DFT results

compound & system & method & remark & result \\
\hline
amorphous In-Ga oxide (In:Ga = 2:1) & In atom (bonded to 5 O; 3.60 Å from the defect) at interstitial H (charge -1; as a hydroxyl; nearest metals In at 2.8 Å, In at 2.8 Å, In at 3.0 Å, In at 3.0 Å and In at 3.2 Å) & DFT-r2SCAN & such values missed their lab check, which had only other elements; a learned potential made the glass; metals trap two of the electrons, and in HSE06 such forms are almost never as stable as charge +1; includes a lasting rearrangement of the glass & ¹¹⁵In quadrupolar coupling constant C_Q 144 MHz; electric field gradient asymmetry parameter 0.75 \\
amorphous ternary oxide containing indium and zinc in a mole ratio of 1 to 2 & In atom (bonded to 5 O; to 6 O without the defect; 2.23 Å from the defect) at an O vacancy (charge +2; the missing O was bonded to 2 In and 2 Zn; nearest metals Zn at 1.7 Å, In at 2.2 Å, In at 2.3 Å, Zn at 2.9 Å and Zn at 3.2 Å) & LAK on r²SCAN geometries & such values missed their lab check, which had only other elements; a learned potential made the glass & ¹¹⁵In quadrupolar coupling constant C_Q 216 MHz \\
amorphous ternary oxide containing indium and gallium in a mole ratio of 3 to 1 & In atom (bonded to 6 O; 2.82 Å from the defect) at an O vacancy with one H 2.3 Å away (charge -1; as H on metal; the missing O was bonded to 4 In; the metals nearest to the vacant site are Ga at 1.6 Å, In at 2.2 Å, In at 2.3 Å, In at 2.6 Å and In at 3.7 Å) & LAK on r²SCAN geometries & such values missed their lab check, which had only other elements; a learned potential made the glass; it may ionize in a larger cell; metals trap two of the electrons, and in HSE06 such forms are almost never as stable as charge +1 & ¹¹⁵In quadrupolar coupling constant C_Q 132 MHz \\
amorphous phase of In-Ga-Zn-O with 2:3:1 cation stoichiometry & In atom (bonded to 6 O; 3.57 Å from the defect) at an O vacancy (charge +2; the missing O was bonded to 1 In and 2 Ga; nearest metals Ga at 1.9 Å, In at 2.0 Å, Ga at 2.2 Å, In at 2.9 Å and Ga at 3.6 Å) & LAK on r²SCAN geometries & such values missed their lab check, which had only other elements; a learned potential made the glass; includes a lasting rearrangement of the glass & ¹¹⁵In quadrupolar coupling constant C_Q 44 MHz \\
amorphous phase of In-Ga-Zn-O with 3:1:1 cation stoichiometry & In atom (bonded to 6 O; to 5 O without the defect; 3.07 Å from the defect) at an O vacancy holding one H (charge +1; as H on metal; the missing O was bonded to 4 In; nearest metals In at 2.1 Å, In at 2.3 Å, In at 2.3 Å, In at 2.5 Å and In at 3.1 Å) & LAK on r²SCAN geometries & such values missed their lab check, which had only other elements; a learned potential made the glass & ¹¹⁵In quadrupolar coupling constant C_Q 212 MHz \\
amorphous In-Ga oxide (In:Ga = 1:2) & In atom (bonded to 6 O; 2.68 Å from the defect) at interstitial H (charge -1; as H on metal; nearest metals Ga at 1.5 Å, In at 2.7 Å, Ga at 2.8 Å, Ga at 3.5 Å and Ga at 3.6 Å) & DFT-r2SCAN & such values missed their lab check, which had only other elements; a learned potential made the glass; usually not the lowest form at this charge; includes a lasting rearrangement of the glass & ¹¹⁵In quadrupolar coupling constant C_Q -176 MHz; electric field gradient asymmetry parameter 0.81 \\
amorphous phase of In-Ga-Zn-O with 1:1:2 cation stoichiometry & In atom (bonded to 6 O; 3.71 Å from the defect) at interstitial H (charge -1; as a hydroxyl; nearest metals Zn at 2.2 Å, In at 2.4 Å, Zn at 2.4 Å, Zn at 2.7 Å and Zn at 3.0 Å) & LAK on r²SCAN geometries & such values missed their lab check, which had only other elements; a learned potential made the glass; it may ionize in a larger cell; metals trap two of the electrons, and in HSE06 such forms are almost never as stable as charge +1 & ¹¹⁵In quadrupolar coupling constant C_Q 127 MHz \\
amorphous-phase In2O3 & In atom (bonded to 6 O; 3.73 Å from the defect) at an O vacancy holding two H (charge 0; as two H on metals; the missing O was bonded to 3 In; nearest metals In at 2.2 Å, In at 2.3 Å, In at 2.4 Å, In at 3.2 Å and In at 3.2 Å) & LAK on r²SCAN geometries & such values missed their lab check, which had only other elements; a learned potential made the glass & ¹¹⁵In quadrupolar coupling constant C_Q -104 MHz \\